HgCd2S2Se (space group P3m1), In substituting for Cd (next to 3 S and 1 Se), 25% In by PBEsol+D3(BJ) (remark: doubtful) → net μ_spin per cell 0.000 μ_B, maximum atom-resolved spin moment 0.000 μ_B